When Ir5TaW4 [No. 123] is calculated with r²SCAN, the electric field gradient V_zz at Ta is -2.42 ×10²¹ V/m², the Ta quadrupolar coupling magnitude is 186 MHz and the maximum tantalum nuclear quadrupole resonance (NQR) frequency is 39.8 MHz.

We ran r²SCAN on C2HN3 [Cmc21] (at 300 K) and found that its a-axis κ_ph within one 100 nm crystallite is 52 W/(m·K) and its intragrain lattice thermal conductivity along c for a grain size of 100 nm is 63 W/(m·K).

When Ir-193 Mossbauer data on BIr3Sc [No. 221] is calculated with r²SCAN, the quadrupole splitting ΔE_Q of Ir is -1.68 mm/s, the electric field gradient V_zz at Ir is -10.9 ×10²¹ V/m² and the asymmetry parameter of the electric field gradient at Ir is 0.00.

When MnO8S2 [No. 2] is calculated with r2SCAN+U+rVV10, the average volume per atom is 11.7 Å3/atom.

When CuF8HgLi2 [No. 12] is calculated with r²SCAN, the n(Cu 3d) per atom summed over filled states is 8.8, the normalized first moment of the occupied Cu 3d projected density of states about the VBM is -2.95 eV, the n(Hg 5d) per atom summed over filled states is 9.5, the normalized first moment of the occupied Hg 5d projected density of states about the VBM is -5.27 eV, the n(F 2p) per atom summed over filled states is 5.6 and the normalized first moment of the occupied F 2p projected density of states about the VBM is -2.79 eV.

When BiO6SbTi [No. 149] (300 K) is calculated with r²SCAN, the median phonon group velocity (heat-carrying modes) is 2.0 km/s.

We ran GW (G0W0@r2SCAN) on CLaO [No. 12] and found that its computed smallest direct gap is 5.01 eV, its computed fundamental gap including spin–orbit effects is 5.01 eV and its computed direct gap E_g,dir with spin-orbit coupling included is 5.01 eV.

When the cubic antiperovskite Sr3BiN (110)/orthorhombic Sb2S3 (101) heterojunction is calculated with r2SCAN+rVV10 with HSE06 band edges (remark: this method missed its lab check), the ΔE_v (Sr3BiN relative to Sb2S3) is 1.84 eV and the ΔE_c (Sr3BiN relative to Sb2S3) is 0.63 eV.